Computed values

1. ZrNb2Si2 (P4/mbm): DFT-r2SCAN permittivity at 633 nm (ε1) 3.5, permittivity at 633 nm (ε2) 22
2. Ag6 Si2 Sr1 (P4/mmm, #123): DFT-r2SCAN permittivity at 633 nm (ε1) -6.4, permittivity at 633 nm (ε2) 15
3. Y4ScPd5 (P4/mmm): DFT-r2SCAN permittivity at 633 nm (ε1) -6.9, permittivity at 633 nm (ε2) 7.9
4. Au2 In3 Pt1 Sc2 Y1 (Amm2, #38): DFT-r2SCAN permittivity at 633 nm (ε1) 2.0, permittivity at 633 nm (ε2) 23
5. Cu1 Rb1 Sc1 Se3 (Cmcm, #63): r2SCAN+rVV10 permittivity at 633 nm (ε1) 4.2, permittivity at 633 nm (ε2) 1.2
6. Ni1 Rh1 Sn4 (P4/mmm, #123): DFT-r2SCAN permittivity at 633 nm (ε1) 2.7, permittivity at 633 nm (ε2) 24
7. As2 Yb1 Zr1 (R-3m, #166): DFT-r2SCAN permittivity at 633 nm (ε1) 6.5, permittivity at 633 nm (ε2) 13
8. Au5 Ca6 P1 (Immm, #71): DFT-r2SCAN permittivity at 633 nm (ε1) -4.6, permittivity at 633 nm (ε2) 11
9. As2 Si1 Ti6 (P-62m, #189): DFT-r2SCAN permittivity at 633 nm (ε1) -8.9, permittivity at 633 nm (ε2) 21
10. Ba2 Ga1 Pd6 Zn1 (C2/m, #12): DFT-r2SCAN permittivity at 633 nm (ε1) 5.7, permittivity at 633 nm (ε2) 19
11. Ni1 Pt2 Te6 (C2/m, #12): r2SCAN+rVV10 permittivity at 633 nm (ε1) 5.1, permittivity at 633 nm (ε2) 22
12. Fe4 Sc1 Y1 (F-43m, #216): DFT-r2SCAN permittivity at 633 nm (ε1) -4.3, permittivity at 633 nm (ε2) 26
13. La2RuIr3Ge4 (P-4m2): DFT-r2SCAN permittivity at 633 nm (ε1) 1.5, permittivity at 633 nm (ε2) 17
14. Ca1 O4 Pt3 (Pm-3n, #223): DFT-r2SCAN permittivity at 633 nm (ε1) 3.6, permittivity at 633 nm (ε2) 11
15. Y3RhIr2In2Sn (Amm2): DFT-r2SCAN permittivity at 633 nm (ε1) 1.6, permittivity at 633 nm (ε2) 12
16. C2 In1 S1 Sc4 (P-6m2, #187): DFT-r2SCAN permittivity at 633 nm (ε1) 6.1, permittivity at 633 nm (ε2) 11